Calculated properties

* B33 HfNi (space group Cmcm), (010) facet, Hf termination above Ni: r²SCAN Hf surface-atom displacement along the outward normal, referenced to the slab center -0.08 Å
* AgCoF$_6$ (space group P$\bar{1}$), (010) facet, F termination above F and F: r2SCAN+U+rVV10 F surface-atom displacement along the outward normal, referenced to the slab center -0.03 Å
* SmCuO2 (space group R-3m), (01-15) surface, ending in half a plane of Cu over SmO2: r²SCAN Cu surface-atom displacement along the outward normal, referenced to the slab center -1.09 Å
* Ta$_{10}$Ga$_6$C (space group P$\bar{3}$1m), (10$\bar{1}$0) facet, 2 Ga termination above 2 Ta: r²SCAN Ga surface-atom displacement along the outward normal, referenced to the slab center 0.07 Å
* Ti$_5$Se$_4$ (space group I4/m), (310) facet, Se termination above Ti, Se and Ti: r²SCAN Se surface-atom displacement along the outward normal, referenced to the slab center 0.08 Å
* Ti5Te4 (space group I4/m), (110) surface, ending in Te over Ti: r²SCAN Te surface-atom displacement along the outward normal, referenced to the slab center 0.03 Å
* SrBiS$_2$F (space group P4/nmm), (112) facet, SrS termination above Bi: r2SCAN+rVV10 S surface-atom displacement along the outward normal, referenced to the slab center -0.09 Å, Sr surface-atom displacement along the outward normal, referenced to the slab center -0.32 Å
* Ba2Pd4AgSb3 (space group P-4m2), (112) surface, ending in PdSb over Ba2Pd2AgSb: r²SCAN Pd surface-atom displacement along the outward normal, referenced to the slab center -0.46 Å, Sb surface-atom displacement along the outward normal, referenced to the slab center -0.05 Å
* Ca5Pd2Au (space group I4/mcm), (101) surface, ending in half a plane of Ca over Ca and Pd: r²SCAN Ca surface-atom displacement along the outward normal, referenced to the slab center 0.01 Å
* CaScS$_2$F (space group P4/nmm), (100) facet, CaScS$_2$F termination above CaScS$_2$F: r²SCAN Ca surface-atom displacement along the outward normal, referenced to the slab center 0.06 Å, Sc surface-atom displacement along the outward normal, referenced to the slab center -0.37 Å, F surface-atom displacement along the outward normal, referenced to the slab center 1.02 Å
* LaMg$_2$Al$_9$ (space group R$\bar{3}$m), (10$\bar{1}$1) facet, half a plane of La termination above Al: r²SCAN La surface-atom displacement along the outward normal, referenced to the slab center -0.24 Å
* BaNi$_2$(AsO$_4$)$_2$ (space group R$\bar{3}$), (01$\bar{1}$2) facet, O termination above Ni: r2SCAN+U O surface-atom displacement along the outward normal, referenced to the slab center 0.00 Å
* α-Gd$_2$NCl$_3$, (100) facet, Cl termination above Gd: r²SCAN Cl surface-atom displacement along the outward normal, referenced to the slab center 0.01 Å
* brannerite-type MnV2O6 (space group C2/m), (010) surface, ending in MnV2O6 over MnV2O6: r2SCAN+U Mn surface-atom displacement along the outward normal, referenced to the slab center -0.17 Å, V surface-atom displacement along the outward normal, referenced to the slab center -0.15 Å
* YAlS3 (space group Pnma), (010) surface, ending in half a plane of Al over S: r²SCAN Al surface-atom displacement along the outward normal, referenced to the slab center -0.52 Å
* anticotunnite Li$_2$O, (100) facet, Li termination above Li and 2 O: r²SCAN Li surface-atom displacement along the outward normal, referenced to the slab center -0.38 Å